DFT results

With PBEsol, we obtain for Al2B2P3N (space group Pm) a mean bond length at the N site for 2-fold coordination of 1.598 Å and a mean bond length at the P site for 2-fold coordination of 2.015 Å.